Formula & Space group & Method & Result \\
\hline
Na2Rh2TiO6 & C2/m & r2SCAN & nearest neighbours (Ti–O) 1.97 Å; nearest neighbours (Rh–O) 2.05 Å; nearest neighbours (Na–O) 2.37 Å \\
monoclinic FeCrTe$_{4}$ & No. 10 & r2SCAN+rVV10 & nearest neighbours (Fe–Te) 2.63 Å; nearest neighbours (Cr–Te) 2.68 Å \\
rhombohedral Ag$_{2}$NiNpO$_{6}$ & No. 148 & r2SCAN+U & nearest neighbours (Np–O) 2.02 Å; nearest neighbours (Ni–O) 2.03 Å; nearest neighbours (Ag–O) 2.25 Å \\
orthorhombic Cr$_{5}$CoIr$_{6}$ & No. 71 & r2SCAN & nearest neighbours (Co–Ir) 2.61 Å; nearest neighbours (Cr–Ir) 2.62 Å \\
tetragonal Li$_{2}$La$_{2}$O$_{2}$TeSe & No. 99 & r2SCAN & nearest neighbours (La–O) 2.39 Å; nearest neighbours (Li–Se) 2.58 Å; nearest neighbours (Li–Te) 2.74 Å \\
triclinic C$_{18}$H$_{14}$ClP & No. 2 & r2SCAN+rVV10 & nearest neighbours (C–H) 1.08 Å; nearest neighbours (C–C) 1.39 Å; nearest neighbours (C–Cl) 1.74 Å; nearest neighbours (C–P) 1.82 Å \\
V6NiSb & Pm-3 & r2SCAN & nearest neighbours (V–V) 2.26 Å; nearest neighbours (V–Ni) 2.65 Å; nearest neighbours (V–Sb) 2.71 Å \\
trigonal Mg$_{2}$CdP$_{2}$ & No. 156 & r2SCAN & nearest neighbours (Mg–P) 2.55 Å; nearest neighbours (Cd–P) 2.58 Å \\
monoclinic Na$_{3}$Tb$_{2}$BiS$_{6}$ & No. 12 & r2SCAN & nearest neighbours (Tb–S) 2.76 Å; nearest neighbours (Bi–S) 2.82 Å; nearest neighbours (Na–S) 2.89 Å \\
Ca12MgZn6 & Im-3 & r2SCAN & nearest neighbours (Zn–Zn) 2.51 Å; nearest neighbours (Ca–Zn) 3.00 Å; nearest neighbours (Ca–Mg) 3.71 Å \\
AgSbH2Cl8 & C2/m & r2SCAN+rVV10 & nearest neighbours (H–Cl) 1.30 Å; nearest neighbours (Sb–Cl) 2.38 Å; nearest neighbours (Ag–Cl) 2.70 Å \\
monoclinic Be$_{4}$(P$_{2}$S$_{6}$)$_{3}$ & No. 12 & r2SCAN+rVV10 & nearest neighbours (P–S) 2.00 Å; nearest neighbours (Be–S) 2.08 Å \\
monoclinic Sc$_{4}$Nb$_{2}$Sn$_{3}$C$_{3}$ & No. 15 & r2SCAN & nearest neighbours (Nb–C) 2.16 Å; nearest neighbours (Sc–C) 2.30 Å; nearest neighbours (Sc–Sn) 3.06 Å \\
hexagonal Zr$_{3}$NiIr$_{2}$Ga$_{3}$ & No. 189 & r2SCAN & nearest neighbours (Ni–Ga) 2.50 Å; nearest neighbours (Ir–Ga) 2.72 Å; nearest neighbours (Zr–Ir) 2.77 Å \\
tetragonal La$_{2}$Rh$_{3}$PdAs$_{4}$ & No. 115 & r2SCAN & nearest neighbours (Rh–As) 2.46 Å; nearest neighbours (Pd–As) 2.57 Å; nearest neighbours (La–As) 3.26 Å \\
monoclinic RbTlNpSe$_{3}$ & No. 11 & r2SCAN+rVV10 & nearest neighbours (Np–Se) 2.70 Å; nearest neighbours (Tl–Se) 3.05 Å; nearest neighbours (Rb–Se) 3.34 Å \\